{"compound": "Hg3MgSe4", "space_group": "R3m", "method": "PET-OMat-S (machine-learned potential)", "elastic constant C44 [GPa]": 12.81, "Poisson's ratio (Hill average)": 0.341, "longitudinal speed of sound in a polycrystal [km/s]": 3.070, "transverse speed of sound in a polycrystal [km/s]": 1.507, "elastic Debye temperature [K]": 162.5}
{"compound": "YAgSe2", "space_group": "P3m1, #156", "method": "PET-OMAD-S (machine-learned potential)", "elastic constant C44 [GPa]": 9.09, "Poisson's ratio (Hill average)": 0.382, "longitudinal speed of sound in a polycrystal [km/s]": 3.703, "transverse speed of sound in a polycrystal [km/s]": 1.618, "elastic Debye temperature [K]": 185.4}
{"compound": "YZrZn2", "space_group": "P4/mmm, #123", "method": "SevenNet-0 (machine-learned potential)", "elastic constant C44 [GPa]": 23.98, "Poisson's ratio (Hill average)": 0.402, "longitudinal speed of sound in a polycrystal [km/s]": 4.008, "transverse speed of sound in a polycrystal [km/s]": 1.619, "elastic Debye temperature [K]": 198.6}
{"compound": "Sn5Si7", "space_group": "P3m1", "method": "PBEsol", "elastic constant C44 [GPa]": 31.86, "Poisson's ratio (Hill average)": 0.275, "Vickers hardness (empirical estimate) [GPa]": 5.004, "longitudinal speed of sound in a polycrystal [km/s]": 5.002, "transverse speed of sound in a polycrystal [km/s]": 2.786, "elastic Debye temperature [K]": 313.4}
{"compound": "Ti6Si2As", "space_group": "P-62m, #189", "method": "PET-OMAD-S (machine-learned potential)", "elastic constant C44 [GPa]": 85.72, "Poisson's ratio (Hill average)": 0.297, "longitudinal speed of sound in a polycrystal [km/s]": 6.779, "transverse speed of sound in a polycrystal [km/s]": 3.641, "elastic Debye temperature [K]": 486.2}
{"compound": "BeCdGe2Bi4", "space_group": "I-4", "method": "PET-OMat-S (machine-learned potential)", "elastic constant C44 [GPa]": 21.11, "Poisson's ratio (Hill average)": 0.322, "longitudinal speed of sound in a polycrystal [km/s]": 2.902, "transverse speed of sound in a polycrystal [km/s]": 1.486, "elastic Debye temperature [K]": 155.0}
{"compound": "TaTiW2", "space_group": "Fm-3m, #225", "method": "r2SCAN", "elastic constant C44 [GPa]": 62.03, "Poisson's ratio (Hill average)": 0.376, "longitudinal speed of sound in a polycrystal [km/s]": 4.527, "transverse speed of sound in a polycrystal [km/s]": 2.022, "elastic Debye temperature [K]": 267.1}
{"compound": "Ta2W3CN4", "space_group": "P-6m2", "method": "PET-OMat-S (machine-learned potential)", "elastic constant C44 [GPa]": 98.73, "Poisson's ratio (Hill average)": 0.310, "longitudinal speed of sound in a polycrystal [km/s]": 5.904, "transverse speed of sound in a polycrystal [km/s]": 3.099, "elastic Debye temperature [K]": 468.1}
{"compound": "Cd4HgS4Te", "space_group": "I-4m2, #119", "method": "PET-MAD-S 1.6 (machine-learned potential)", "elastic constant C44 [GPa]": 21.77, "Poisson's ratio (Hill average)": 0.369, "longitudinal speed of sound in a polycrystal [km/s]": 3.655, "transverse speed of sound in a polycrystal [km/s]": 1.665, "elastic Debye temperature [K]": 185.6}
{"compound": "YRu2B2", "space_group": "I4/mmm, #139", "method": "SevenNet-l3i5 (machine-learned potential)", "elastic constant C44 [GPa]": 29.71, "Poisson's ratio (Hill average)": 0.295, "longitudinal speed of sound in a polycrystal [km/s]": 4.724, "transverse speed of sound in a polycrystal [km/s]": 2.545, "elastic Debye temperature [K]": 349.0}
{"compound": "BaLaPd2Sb2", "space_group": "P-3m1, #164", "method": "PET-MAD-S 1.6 (machine-learned potential)", "elastic constant C44 [GPa]": 27.62, "Poisson's ratio (Hill average)": 0.304, "longitudinal speed of sound in a polycrystal [km/s]": 3.731, "transverse speed of sound in a polycrystal [km/s]": 1.979, "elastic Debye temperature [K]": 218.1}
{"compound": "MnNb", "space_group": "Pm-3m", "method": "PBEsol", "elastic constant C44 [GPa]": 66.06, "Poisson's ratio (Hill average)": 0.324, "longitudinal speed of sound in a polycrystal [km/s]": 6.452, "transverse speed of sound in a polycrystal [km/s]": 3.295, "elastic Debye temperature [K]": 457.5}